- α-cristobalite SiO2(101) surface with 4.9 OCH3 groups per nm², etch step (*O)3Si(OCH3) + HF(g) + H2O(g) → (*O)3SiF + CH3OH(g) + H2O(g) (HF replacing OCH3, with H2O as the proton's relay), simulation cell of 1.63 nm²: rev-vdW-DF2//r2SCAN+rVV10 (remark: r2SCAN+rVV10 missed its lab check on barriers) activation energy Ea with respect to the adsorbed reactant state 0.87 eV, barrier height relative to the separated reactants -0.24 eV, reverse barrier from the adsorbed products 0.01 eV, ΔE_overall (maximum of later-state minus earlier-state energy, incl. desorption) 0.99 eV